Task: estimate the r2SCAN+rVV10 result for Ba₂CuAu₃Bi₄ (P-4m2, No. 115).
Answer: colour CIELAB (L*) 76, colour CIELAB (a*) 1, colour CIELAB (b*) -1 and colour CIELAB (C*) 1

Q: What does r2SCAN meta-GGA give for Zr₄SnC₂P (P-6m2, No. 187)?
A: The colour CIELAB (L*) is 77, the colour CIELAB (a*) is -1, the colour CIELAB (b*) is 9 and the colour CIELAB (C*) is 9.

Task: estimate the HSE06 hybrid DFT result for Rb₆AgF₈ (P-1, No. 2).
Answer: theoretical least direct gap 2.91 eV

Q: What does r2SCAN shifted to the HSE06 gap give for CaTaSbO₆ (P-31c, No. 163)?
A: The onset of direct absorption at 1 per μm is 5.24 eV, the theoretical onset above band gap is 0.36 eV, the onset of direct absorption at 10 per μm is 5.60 eV, the direct absorption at 589 nm is 0.00 per μm and the efficiency of an ideal solar cell 0.5 μm thick by direct absorption is 0.0 %.

Q: What does HSE06 hybrid DFT give for InCrF₃ (P-1, No. 2)?
A: The theoretical least direct gap is 2.11 eV.

Task: estimate the r2SCAN+rVV10 result for PuCl₅F (Imm2, No. 44).
Answer: formation energy -1.73 eV per atom

Task: estimate the HSE06 hybrid DFT result for ZnTe (F-43m).
Answer: theoretical band gap 2.32 eV
Experiment gives it a band gap of 2.26 eV (bulk).

Task: estimate the r2SCAN meta-GGA result for HfCu₂Zn₁₀ (Fmmm, No. 69).
Answer: absorption of a small sphere in water (400 to 700 nm) 13 μm²/μm³ and absorption of a small sphere in water (700 to 1350 nm) 4.3 μm²/μm³

Task: estimate the r2SCAN meta-GGA result for Y₂AuZn (P4/mmm, No. 123).
Answer: volume 22.8 Å³ per atom

Task: estimate the r2SCAN meta-GGA result for FeCo₈ (I4/mmm, No. 139).
Answer: magnetic moment 1.94 μB per atom

Task: estimate the HSE06 hybrid DFT result for FeOF (P21/c).
Answer: sizes of the largest moments within atomic spheres (Fe) 3.88 μB and sizes of the largest moments within atomic spheres (O) 0.11 μB
As measured, FeOF (P42/mnm) has an ordered moment of 4.8 μB (for Fe, 4.2 K).

Task: estimate the r2SCAN meta-GGA result for Mg2Au8Ga (Immm).
Answer: field gradient Vzz (Mg) -1.17 ×10²¹ V/m², field gradient's asymmetry (Mg) 0.14, quadrupole coupling size (Mg) 5.61 MHz, highest NQR line (Mg) 1.68 MHz, field gradient Vzz (Ga) 9.57 ×10²¹ V/m² and field gradient's asymmetry (Ga) 0.14

Q: What does r2SCAN meta-GGA give for Mg₃Hf₂TaN₆ (C2/m, No. 12)?
A: The nearest neighbours (Ta–N) is 2.14 Å, the nearest neighbours (Hf–N) is 2.19 Å and the nearest neighbours (Mg–N) is 2.22 Å.

Q: What does HSE06 hybrid DFT give for SrThN₂ (R-3m, No. 166)?
A: The theoretical band gap is 1.90 eV.

Task: estimate the r2SCAN meta-GGA result for Rh4AgGa5 (P4/mmm).
Answer: volume 14.2 Å³ per atom

Q: What does r2SCAN meta-GGA give for Y₂Fe₂Al (P4/mbm, No. 127)?
A: The electrons per atom (filled shells, Y 4d) is 2.2, the band centre from the Fermi level (filled shells, Y 4d) is -1.95 eV, the electrons per atom (filled shells, Fe 3d) is 6.8, the band centre from the Fermi level (filled shells, Fe 3d) is -2.39 eV, the electrons per atom (filled shells, Al 3p) is 2.5 and the band centre from the Fermi level (filled shells, Al 3p) is -2.20 eV.

Task: estimate the r2SCAN meta-GGA result for BaRh₅P₃ (Cmcm, No. 63).
Answer: mean Bader basin volume (Ba) 23.4 Å³, mean Bader basin volume (Rh) 15.9 Å³ and mean Bader basin volume (P) 14.7 Å³

Q: What does r2SCAN meta-GGA give for Mg4HfPt5 (P4/mmm)?
A: The colour CIELAB (L*) is 84, the colour CIELAB (a*) is 0.00, the colour CIELAB (b*) is 14 and the colour CIELAB (C*) is 14.

Q: What does r2SCAN meta-GGA give for Ba₂Mg₃AlGe₄ (P-4m2, No. 115)?
A: The nearest neighbours (Mg–Ge) is 2.71 Å, the nearest neighbours (Al–Ge) is 2.74 Å and the nearest neighbours (Ba–Ge) is 3.56 Å.

Task: estimate the r2SCAN+U result for RbInUBr₆ (P-31c, No. 163).
Answer: electrons per atom (filled shells, Rb 4p) 6.0, band centre from the valence band top (filled shells, Rb 4p) -10.30 eV, electrons per atom (filled shells, In 5s) 1.9, band centre from the valence band top (filled shells, In 5s) -2.08 eV, electrons per atom (filled shells, In 5p) 0.8 and electrons per atom (filled shells, U 6d) 2.2

Q: What does r2SCAN+rVV10 give for BaLaPdS₃ (Cmcm, No. 63)?
A: The plasma frequency is 1.84 eV, the rms Fermi velocity is 2.17 ×10⁵ m/s, the resistivity times mean free path is 33.4 ×10⁻¹⁶ Ω m², the lowest plasma frequency is 1.06 eV, the highest plasma frequency is 2.72 eV and the resistivity times mean free path along best axis is 16.4 ×10⁻¹⁶ Ω m².

Task: estimate the r2SCAN meta-GGA result for Ca3RuO6 (R-3).
Answer: plasma frequency 0.79 eV, rms Fermi velocity 0.86 ×10⁵ m/s, resistivity times mean free path 72.5 ×10⁻¹⁶ Ω m², lowest plasma frequency 0.58 eV, highest plasma frequency 0.88 eV and resistivity times mean free path along best axis 61.0 ×10⁻¹⁶ Ω m²

Q: What does r2SCAN meta-GGA give for BaSrAl₄ (F-43m, No. 216)?
A: The interband ε2 (3 eV) is 11 and the interband ε2 (5 eV) is 4.9.

Task: estimate the r2SCAN meta-GGA result for Cu₃Al₄PaO₁₂ (Im-3, No. 204).
Answer: magnetic moment 0.10 μB per atom

Task: estimate the r2SCAN+U+rVV10 result for RbTl₃Cr₂Cl₉ (P-3m1, No. 164).
Answer: electron density of states mass 1.0 m_e, effective density of conduction states at 300 K 2.6e+19 per cm³, distance to the next conduction band of its spin 0.13 eV, distance to the conduction bottom of the other spin 1.74 eV, hole mass 3.1 m_e and hole density of states mass 2.9 m_e

Task: estimate the r2SCAN meta-GGA result for Y3SbS2 (P-3m1).
Answer: interband ε2 (0.5 eV) 34, interband ε2 (0.75 eV) 35, interband ε2 (1 eV) 16, interband ε2 (1.25 eV) 9.9, interband ε2 (1.5 eV) 7.0 and interband ε2 (2 eV) 6.8

Task: estimate the r2SCAN meta-GGA result for Pt₃AgAu₂ (P-3m1, No. 164).
Answer: interband ε2 (0.5 eV) 50, interband ε2 (0.75 eV) 45, interband ε2 (1 eV) 32, interband ε2 (1.25 eV) 25, interband ε2 (1.5 eV) 21 and interband ε2 (2 eV) 17

Task: estimate the r2SCAN+SOC result for Na₃Tl₃SnCl₈ (R-3m, No. 166).
Answer: valence spin splitting 0.00 meV, valence spin splitting coefficient α 0.00 eV Å, conduction spin splitting 0.00 meV and conduction spin splitting coefficient α 0.00 eV Å

Q: What does r2SCAN meta-GGA give for LaGa₂Al₂ (P4/nmm, No. 129)?
A: The nearest neighbours (Ga–Al) is 2.52 Å and the nearest neighbours (La–Al) is 3.36 Å.

Q: What does r2SCAN+U+rVV10 give for Rb₂CuBr₄ (P4/mmm, No. 123)?
A: The Neel temperature is 42 K, the mean field temperature is 73 K, the Curie Weiss temperature is -73 K, the magnon bandwidth is 38 meV, the fastest magnon speed is 30 km/s and the slowest magnon speed is 4.4 km/s.

Q: What does r2SCAN+rVV10 give for Y₄As₃Te (P6₃/mmc, No. 194)?
A: The states at Fermi level with spin-orbit coupling is 0.22 per eV per atom.

Q: What does r2SCAN+U give for RbBa2VF8 (P2/m)?
A: The formation energy is -3.63 eV per atom.